Calculated properties

monoclinic Ba$_6$Pd$_2$Au (space group C2/m) | r²SCAN+rVV10 | N(E$_F$) including spin-orbit coupling: 0.71 per eV per atom
hexagonal WNiP (space group P-62m) | r2SCAN | N(E$_F$) including spin-orbit coupling: 0.76 per eV per atom | spin-orbit-corrected cohesive energy E$_{coh}$: 5.52 eV/atom
tetragonal UPS (space group P4/nmm) | r2SCAN | N(E$_F$) including spin-orbit coupling: 0.60 per eV per atom
monoclinic Ta$_5$VC$_6$ (space group C2/m) | r2SCAN | N(E$_F$) including spin-orbit coupling: 0.30 per eV per atom | spin-orbit-corrected cohesive energy E$_{coh}$: 7.97 eV/atom
rhombohedral Pu$_2$TeI$_2$ (space group R-3m) | r²SCAN+rVV10 | N(E$_F$) including spin-orbit coupling: 1.52 per eV per atom
orthorhombic Sr$_2$IrC (space group Immm) | r²SCAN+rVV10 | N(E$_F$) including spin-orbit coupling: 0.54 per eV per atom
monoclinic Ag$_3$SbTe$_4$ (space group C2/m) | r²SCAN+rVV10 | N(E$_F$) including spin-orbit coupling: 0.41 per eV per atom
monoclinic TiTa$_2$S$_6$ (space group C2/m) | r²SCAN+rVV10 | N(E$_F$) including spin-orbit coupling: 0.42 per eV per atom | spin-orbit-corrected cohesive energy E$_{coh}$: 5.63 eV/atom
Ir2CuAl4 (space group R-3m) | r2SCAN | N(E$_F$) including spin-orbit coupling: 0.18 per eV per atom | spin-orbit-corrected cohesive energy E$_{coh}$: 5.19 eV/atom
rhombohedral IrO$_3$ (space group R-3c) | r2SCAN | N(E$_F$) including spin-orbit coupling: 0.36 per eV per atom | spin-orbit-corrected cohesive energy E$_{coh}$: 4.36 eV/atom
tetragonal Hf$_4$ZrN$_5$ (space group I4/m) | r2SCAN | N(E$_F$) including spin-orbit coupling: 0.30 per eV per atom | spin-orbit-corrected cohesive energy E$_{coh}$: 7.25 eV/atom
rhombohedral Mn$_3$VTe$_8$ (space group R-3m) | r²SCAN+rVV10 | N(E$_F$) including spin-orbit coupling: 0.40 per eV per atom
rhombohedral Hf$_2$SbTe$_2$ (space group R-3m) | r²SCAN+rVV10 | N(E$_F$) including spin-orbit coupling: 0.35 per eV per atom
orthorhombic TaNiTe$_5$ (space group Cmcm) | r²SCAN+rVV10 | N(E$_F$) including spin-orbit coupling: 0.29 per eV per atom
hexagonal Re$_2$N (space group P6$_3$/mmc) | r2SCAN | N(E$_F$) including spin-orbit coupling: 0.34 per eV per atom
tetragonal HfTaMn$_2$ (space group P4/mmm) | r2SCAN | N(E$_F$) including spin-orbit coupling: 0.53 per eV per atom | spin-orbit-corrected cohesive energy E$_{coh}$: 5.06 eV/atom
CrRhTe4 (space group P2/m) | r²SCAN+rVV10 | N(E$_F$) including spin-orbit coupling: 0.50 per eV per atom
ZnNi2Te3 (space group P21/m) | r²SCAN+rVV10 | N(E$_F$) including spin-orbit coupling: 0.62 per eV per atom
Zr2TaS6 (space group C2/m) | r²SCAN+rVV10 | N(E$_F$) including spin-orbit coupling: 0.29 per eV per atom | spin-orbit-corrected cohesive energy E$_{coh}$: 5.78 eV/atom
orthorhombic Hf$_5$C$_4$N (space group Immm) | r2SCAN | N(E$_F$) including spin-orbit coupling: 0.14 per eV per atom | spin-orbit-corrected cohesive energy E$_{coh}$: 7.84 eV/atom
monoclinic Hg$_2$ZnSe$_3$ (space group Cc) | r²SCAN+rVV10 | N(E$_F$) including spin-orbit coupling: 0.001 per eV per atom
rhombohedral Zr$_2$AsTe$_2$ (space group R-3m) | r²SCAN+rVV10 | N(E$_F$) including spin-orbit coupling: 0.35 per eV per atom
SrCa3Pt (space group Pmn21) | r²SCAN+rVV10 | N(E$_F$) including spin-orbit coupling: 0.61 per eV per atom
tetragonal NbTe$_4$ (space group P4/ncc) | r²SCAN+rVV10 | N(E$_F$) including spin-orbit coupling: 0.15 per eV per atom
orthorhombic U$_2$O$_2$Cl$_5$ (space group Cmmm) | r2SCAN | N(E$_F$) including spin-orbit coupling: 0.45 per eV per atom
monoclinic SnTe$_5$ (space group C2/m) | r²SCAN+rVV10 | N(E$_F$) including spin-orbit coupling: 0.23 per eV per atom
CrTeI (space group Pmmn) | r²SCAN+rVV10 | N(E$_F$) including spin-orbit coupling: 0.20 per eV per atom
trigonal WMo$_2$O$_8$ (space group P-3m1) | r²SCAN+rVV10 | N(E$_F$) including spin-orbit coupling: 0.24 per eV per atom
rhombohedral NiAlTe (space group R3m) | r²SCAN+rVV10 | N(E$_F$) including spin-orbit coupling: 0.21 per eV per atom
rhombohedral Bi$_4$F$_{15}$ (space group R-3c) | r2SCAN | N(E$_F$) including spin-orbit coupling: 0.25 per eV per atom
double perovskite Sr$_2$MgReO$_6$ | r2SCAN | N(E$_F$) including spin-orbit coupling: 0.30 per eV per atom
AgMnTe4 (space group C2/m) | r²SCAN+rVV10 | N(E$_F$) including spin-orbit coupling: 0.37 per eV per atom